First-principles data

hexagonal Zr4AsN2S (P-6m2)
functional: r2SCAN meta-GGA
formation energy from the elements: -1.7 eV atom⁻¹

cubic ordered LuSe0.75S0.25 (Pm-3m)
functional: PET-MAD-S 1.6 (machine-learned potential)
formation energy from the elements: -1.9 eV atom⁻¹